Calculated properties

| crystal | space group | theory | net spin moment [μ_B/atom] |
|---|---|---|---|
| SrSi(PO4)2 | C2/m | DFT (r2SCAN) | 0.00 |